{"compound": "YB", "space_group": "No. 166", "method": "r2SCAN+rVV10", "volume-normalized absorption cross section of a small nanosphere in water (400–700 nm) [μm²/μm³]": 24, "volume-normalized absorption cross section of a small nanosphere in water (700–1350 nm) [μm²/μm³]": 8.6}
{"compound": "Pt5In", "space_group": "C2/m", "method": "DFT-r2SCAN", "average Bader volume of Pt [Å^3]": 16.6, "average Bader volume of In [Å^3]": 12.7}
{"compound": "C20H32CdN4O6S2", "space_group": "No. 2", "method": "r2SCAN+SOC", "valence-band spin splitting Δ_v [meV]": 0.00, "linear-in-k valence-band spin-splitting parameter [eV Å]": 0.00, "conduction-electron spin splitting [meV]": 0.00, "conduction-band spin-splitting coefficient α [eV Å]": 0.00}
{"compound": "HfZrCSe", "space_group": "No. 187", "method": "DFT-r2SCAN", "5d-projected electron count per Hf site in the occupied bands": 2.9, "4d-projected electron count per Zr site in the occupied bands": 3.0, "zirconium 4d band centre (filled states only, Fermi level at zero) [eV]": -3.47, "2p-projected electron count per C site in the occupied bands": 3.3, "carbon 2p band centre (filled states only, Fermi level at zero) [eV]": -3.79, "4p-projected electron count per Se site in the occupied bands": 4.5}
{"compound": "YPtAu2", "space_group": "Cmcm", "method": "DFT-r2SCAN", "ΔH_f [eV/atom]": -0.79}
{"compound": "Ti3Pt7", "space_group": "No. 12", "method": "DFT-r2SCAN", "average Bader volume of Ti [Å^3]": 8.9, "average Bader volume of Pt [Å^3]": 17.8}
{"compound": "PbInCl3", "space_group": "No. 148", "method": "r2SCAN+rVV10", "hole effective mass in the ab plane [mₑ]": 4.8, "c-axis hole effective mass [mₑ]": 2.4}
{"compound": "Ra3Hf2O7", "space_group": "No. 139", "method": "r2SCAN shifted to the HSE06 gap", "n_∞": 2.00, "ε_∞": 4.00, "real refractive index (589 nm)": 2.03, "long-wavelength Δn": 0.018, "optical birefringence at 589 nm": 0.019, "Abbe's number": 42}
{"compound": "Zr2Fe3Si", "space_group": "No. 194", "method": "DFT-r2SCAN", "saturation magnetization [T]": 0.59, "spin polarization at E_F [%]": 31}
{"compound": "CuPuCl6", "space_group": "No. 12", "method": "r2SCAN+rVV10", "shortest Cu–Cl bond length [Å]": 2.31, "shortest Pu–Cl bond length [Å]": 2.53}
{"compound": "MnSnO3", "space_group": "R3c", "method": "r2SCAN+U", "electron mass m* in the basal (ab) plane [mₑ]": 0.28, "electron effective mass along c [mₑ]": 0.29}
{"compound": "Y4GaAl12", "space_group": "Im-3m", "method": "DFT-r2SCAN", "DOS at the Fermi level [per eV per atom]": 0.38}
{"compound": "Sr2Fe2P2N", "space_group": "No. 12", "method": "DFT-r2SCAN", "net spin moment [μ_B/atom]": 0.00}
{"compound": "KNa3MoO5", "space_group": "No. 12", "method": "DFT-r2SCAN", "size of the Mo NMR quadrupolar coupling C_Q [MHz]": 7.85, "highest pure quadrupole resonance frequency of molybdenum [MHz]": 2.35}
{"compound": "Pd2AuSb", "space_group": "No. 123", "method": "DFT-r2SCAN", "maximum ρλ over the transport axes [×10⁻¹⁶ Ω m²]": 13.0}
{"compound": "MgVBO4", "space_group": "Cmcm", "method": "r2SCAN+U", "modulus of rigidity (G) [GPa]": 86.8, "E [GPa]": 229, "Poisson ratio": 0.32, "mass per unit volume [g cm⁻³]": 3.98, "hydrostatic bulk modulus [GPa]": 208, "elastic anisotropy index Aᵁ": 1.9}
{"compound": "ScHfCo10", "space_group": "Pmmm", "method": "DFT-r2SCAN", "atomic volume [Å^3/atom]": 12.9}
{"compound": "Ir2In2Ga", "space_group": "Immm", "method": "DFT-r2SCAN", "bulk elastic modulus [GPa]": 159}
{"compound": "Co2Pt", "space_group": "No. 62", "method": "DFT-r2SCAN", "11 component of the elastic stiffness tensor in Voigt notation [GPa]": 377, "12 component of the elastic stiffness tensor in Voigt notation [GPa]": 181, "13 component of the elastic stiffness tensor in Voigt notation [GPa]": 104, "22 component of the elastic stiffness tensor in Voigt notation [GPa]": 303, "23 component of the elastic stiffness tensor in Voigt notation [GPa]": 178, "33 component of the elastic stiffness tensor in Voigt notation [GPa]": 366}
{"compound": "V3O(PO4)3", "space_group": "P21/m", "method": "r2SCAN+U", "mean Bader effective charge Q_B of V [e]": 2.20, "mean Bader effective charge Q_B of P [e]": 3.89, "mean Bader effective charge Q_B of O [e]": -1.41}
{"compound": "Rh2FeSi", "space_group": "No. 63", "method": "DFT-r2SCAN", "unscreened Drude ħω_p [eV]": 4.46, "lowest bare plasma energy over all polarisations [eV]": 3.40, "lowest plasmon energy ħω_pl [eV]": 21.06, "solar absorptance at zero transmittance [%]": 44, "visible transmittance T_vis at a film thickness of 10 nm [%]": 21, "spectral width of the indefinite-permittivity range [eV]": 0.00}
{"compound": "Nb2IrGa3", "space_group": "No. 194", "method": "DFT-r2SCAN", "average imaginary part of the interband relative permittivity (800–2500 nm)": 41}
{"compound": "AgAlP2Se6", "space_group": "No. 5", "method": "r2SCAN+rVV10", "valence band DOS mass [mₑ]": 0.73, "N_V (300 K) [cm⁻³]": 1.6e+19, "energy offset between the first and second valence bands [eV]": 0.42}
{"compound": "NbCo4Ga", "space_group": "No. 216", "method": "DFT-r2SCAN", "DOS at the Fermi level [per eV per atom]": 0.89}
{"compound": "FeCuGe", "space_group": "No. 129", "method": "DFT-r2SCAN", "intraband plasma frequency [eV]": 5.89, "Fermi-surface rms average of v_F [×10⁵ m/s]": 6.06, "product of resistivity and mean free path [×10⁻¹⁶ Ω m²]": 9.59, "lowest plasma frequency ω_p [eV]": 5.45, "maximum plasma energy ħω_p [eV]": 6.10, "product of resistivity and electron mean free path along the most favourable axis [×10⁻¹⁶ Ω m²]": 8.68}
{"compound": "Nb3Co6Si2", "space_group": "No. 229", "method": "DFT-r2SCAN", "m(Nb) [μB]": -0.11, "m(Co) [μB]": 0.60}
{"compound": "SrLa2Au", "space_group": "No. 99", "method": "DFT-r2SCAN", "net spin moment [μ_B/atom]": 0.34}
{"compound": "scandium (Sc)", "space_group": "No. 166", "method": "DFT-r2SCAN", "remark": "metallic, and in good metals electrons carry most of the heat", "B/G ratio": 1.59, "longitudinal wave speed c_L [km/s]": 5.87, "shear-wave speed c_s [km/s]": 3.43, "mean sound velocity v_m [km/s]": 3.81, "Debye temperature T_D [K]": 388, "glass limit of κ_lat [W m⁻¹ K⁻¹]": 0.83, "measured": "Sc (P63/mmc): longitudinal speed of sound 5.57 km/s, transverse speed of sound 3.07 km/s, Debye temperature 360 K (low-temperature value)"}
{"compound": "SrBr2·6H2O", "space_group": "No. 150", "method": "r2SCAN+rVV10", "theoretical lowest direct bandgap [eV]": 4.64}
{"compound": "YPd2P2", "space_group": "No. 129", "method": "DFT-r2SCAN", "DOS at the Fermi level [per eV per atom]": 0.28}
{"compound": "MnGa2Se2S2", "space_group": "No. 5", "method": "DFT-r2SCAN", "ΔH_f [eV/atom]": -0.85}
{"compound": "Ag3OsI2Br6", "space_group": "No. 12", "method": "r2SCAN+rVV10", "DOS at E_F with SOC [per eV per atom]": 0.33}